Calculated properties

[r2SCAN] Cu (Fm-3m), freestanding 0.92-nm-diameter nanowire oriented along the [100] direction, 21 atoms/cell, 300 K, I ∥ wire axis (remark: not checked against measurements): ballistic conductance (Fermi level shifted by -0.2 eV) = 8.96 G₀, ballistic conductance (Fermi level shifted by -0.1 eV) = 9.74 G₀, ballistic conductance (Fermi level shifted by +0.1 eV) = 10.2 G₀, ballistic conductance (Fermi level shifted by +0.2 eV) = 8.18 G₀